Calculated properties

Compound; Space group; Case; Theory; Remark; Result
cubic V4SiTe8; #216; -; r2SCAN meta-GGA; doubtful; lowest optical phonon at the zone centre (negative if imaginary) -432.8 cm⁻¹
triclinic Mg6SO3Se2; #1; -; DFT (PBEsol); -; "lowest optical phonon at the zone centre (negative if imaginary) 60.49 cm⁻¹; mean electronic relative permittivity 4.520; long-wavelength refractive index (mean over directions) 2.126"
pyroxene-type BiGaO3; -; +1.2% uniaxial deformation along [001]; r2SCAN+D4; -; "lowest optical phonon at the zone centre (negative if imaginary) 15.40 cm⁻¹; mean electronic relative permittivity 4.770; long-wavelength refractive index (mean over directions) 2.184"
CrNi2Ag; P4/mmm; at 5 GPa; MACE-MPA-0 (machine-learned potential); -; lowest optical phonon at the zone centre (negative if imaginary) 98.23 cm⁻¹
trigonal VAlC2; #156; -; HSE06 hybrid DFT; doubtful: it relaxed to a cell whose proportions differ from the given one's by over 8%; lowest optical phonon at the zone centre (negative if imaginary) 248.3 cm⁻¹
MgBiO3; R-3; +2% biaxial strain in the (10-10) plane, other dimensions held; HISS; -; lowest optical phonon at the zone centre (negative if imaginary) 95.65 cm⁻¹
hexagonal TiCoSi; #186; -; DFT (PBEsol); -; "lowest optical phonon at the zone centre (negative if imaginary) 145.9 cm⁻¹; resistivity from phonons at 300 K (in the basal plane) 82.68 μΩ cm; resistivity from phonons at 300 K (along c) 86.38 μΩ cm; electron-phonon coupling constant λ 0.930; electrons' mean free path at 300 K 2.010 nm"
rhombohedral Lu6TeO12; #148; in the Y6TeO12 lattice; r2SCAN meta-GGA; -; lowest optical phonon at the zone centre (negative if imaginary) 77.94 cm⁻¹
rhombohedral NaBrCl2; #166; -; DFT (PBEsol); -; "lowest optical phonon at the zone centre (negative if imaginary) -61.30 cm⁻¹; mean electronic relative permittivity 3.680; long-wavelength refractive index (mean over directions) 1.919; birefringence (extraordinary less ordinary index) 0.691"
SrMgSb; I4/mmm; at 8 GPa; DFT (PBEsol); -; lowest optical phonon at the zone centre (negative if imaginary) 71.62 cm⁻¹
cubic AlIn3P4; #221; -; HSE06 hybrid DFT; -; lowest optical phonon at the zone centre (negative if imaginary) -62.74 cm⁻¹
rhombohedral In4AlPSb4; #160; -; DFT (PBEsol); -; lowest optical phonon at the zone centre (negative if imaginary) 26.52 cm⁻¹